Computed values

crystal & space group & theory & remark & enthalpy of formation [eV atom⁻¹] \\
\hline
PtPd & P-6m2 & DFT (r2SCAN) & - & 0.01 \\
Au1 Cu1 Ga1 In1 Se2 Te2 & P1 & DFT (r2SCAN) & - & -0.39 \\
Cd3 Mg2 Se1 Te4 & R3m & DFT-LDA & - & -0.50 \\
Ge1 Pb2 Si1 & I212121 & hybrid DFT (HSE06) & doubtful: it includes the strain energy of another functional's geometry & 0.31 \\
Mo2 Ta1 Ti1 & F-43m & rVV10 & - & -0.06 \\
Mg2WO5 & Cmcm & r2SCAN+D3(BJ)-ATM & - & -2.68 \\
ScCu5 & P6/mmm & r2SCAN+rVV10 & - & -0.13 \\
Ca1 F6 K1 Y1 & P-6 & WC & - & -3.78 \\
BaSrCdAs2 & Cmc21 & DFT (r2SCAN) & - & -1.19 \\
Ir1 Mg1 Nb1 Ni1 & F-43m & LAK & - & -0.42 \\
C1 Ca1 N1 Pt1 & P4/nmm & DFT (r2SCAN) & - & -0.48 \\
Ca1 Rb2 S4 Th1 & P2/m & MACE-MPA-0 (machine-learned potential) & - & -1.80 \\